DFT results

BaTeSe$_{2}$ (P4mm, No. 99), biaxial ε$_{∥}$ = +2%, (001) plane by HSE03 => calculated energy gap 0.00 eV
Mo3VSi4 (Pmmm) by DFT-HSE06 => calculated energy gap 0.00 eV
Al$_{5}$Nb$_{3}$ (Cmmm, No. 65) by DFT-PBEsol => electronic DOS in a window of about ±0.2 eV centered on the Fermi energy 0.480 states/eV per atom, polycrystalline shear modulus in the Voigt-Reuss-Hill approximation 76.60 GPa, Young's modulus (Voigt–Reuss–Hill average) 194.7 GPa, Voigt-Reuss-Hill Poisson ratio ν$_{VRH}$ 0.271, speed of sound (longitudinal, polycrystalline) 6.764 km/s, S-wave velocity of the polycrystalline material 3.790 km/s
HgAl2Se2Te2 (C2) by DFT-r2SCAN (remark: without LO-TO splitting) => highest optical phonon frequency at Γ 361 cm^-1
IrCu (Pm-3m) by DFT-r2SCAN (remark: without LO-TO splitting) => highest optical phonon frequency at Γ 249 cm^-1
Mg2ZnSeTe2 (I-4m2) by DFT-PBEsol => average volume per atom 29.1 Å³/atom
Ag$_{4}$PdCa (F-43m, No. 216), biaxial ε$_{∥}$ = +0.5%, (111) plane by SCAN => electronic DOS in a window of about ±0.2 eV centered on the Fermi energy 0.262 states/eV per atom
SnAlTe$_{3}$ (P-31m, No. 162) by r²SCAN+rVV10 => mass per unit volume 5.438 g/cm^3, mean distance to the closest neighbouring atom 2.773 angstrom, cell parameter a 7.134 angstrom, lattice constant c 7.323 angstrom, average nearest-neighbor distance at the 4-coordinate Sn site 2.754 angstrom
V2CSn MAX phase (P63/mmc) by DFT-HSE06 => bulk modulus B 151 GPa
Tl$_{3}$Ca$_{3}$Se$_{2}$SCl$_{3}$ (Cm, No. 8) by rVV10 => average volume per atom 29.2 Å³/atom
Ga5SbAs4 (I-4m2) by PET-MAD-S 1.6 (machine-learned potential) => E$_{f}$ -0.39 eV per atom
TiAu4 (I4/m) by EAM (force field) => average volume per atom 17.4 Å³/atom
W (Im-3m, No. 229) by DFT-PBEsol => electrical resistivity at 300 K 5.1 μΩ-cm [observed: resistivity 5.6 μΩ cm (bcc, 298 K)]
W$_{2}$CSi (Pmc2$_{1}$, No. 26) by DFT-HSE06 => E$_{f}$ 0.22 eV per atom
Hg4Se3S (Amm2), at 3 GPa by DFT-PBEsol (remark: without LO-TO splitting) => highest optical phonon frequency at Γ 270 cm^-1
antifluorite SnCa$_{2}$, under uniaxial strain of -1% in the [001] direction by DD-RSH-CAM => calculated minimum direct energy gap 1.104 eV [observed: unstrained SnCa2 (PbCl2 type, Pnma): band gap 0.9 eV]
BeZnSnPbP4 (I-4), on the lattice of BeZnSnPbAs4 by HISS => calculated energy gap 1.14 eV
Sn$_{2}$YAg (P4/mmm, No. 123) by SCAN (remark: doubtful) => mean magnitude of the group velocity on the Fermi surface 6.657 10⁵ m/s
SnZnNa$_{2}$Se$_{4}$ (I-42m, No. 121) by TASK => electron effective mass m* 0.35 m_0
Bi2Sb2SSeTe4 (Cm), -1% uniaxial strain along [001] by DD-r²SCANH => calculated minimum direct energy gap 0.757 eV
InSbGeTe$_{4}$ (R3m, No. 160), biaxial ε$_{∥}$ = +2%, (0001) plane by DFT (LDA) => strain energy 4.682 meV per atom, average in-plane stress (tensile positive) 1.294 GPa
ScRuCo2C (P4/mmm), -1% biaxial strain in the (001) plane by DFT-HSE06 (remark: doubtful) => average volume per atom 11.9 Å³/atom
SnAgRbCl$_{6}$ (P312, No. 149), in the CsAgSnCl$_{6}$ lattice by DFT-HSE06 (remark: without LO-TO splitting) => highest optical phonon frequency at Γ 296 cm^-1
wurtzite MgTe, strained +4.5% in shear between [11-20] and [0001] by DFT-PBEsol => strain energy 2.072 meV per atom, shear stress 0.442 GPa